Calculated properties

Task: estimate the HSE06 result for NdPdBr (P-3m1) (remark: 4f levels left out).
Answer: theoretical minimum direct band gap 1.09 eV

Q: What does HSE06 give for olivine-type Mg2SnS4?
A: The theoretical minimum direct band gap is 3.25 eV and the theoretical band-gap energy (incl. SOC) is 3.23 eV.
When Mg2SnS4 (Pnma) is measured, the band gap is 2.05 eV (orthorhombic, approximate).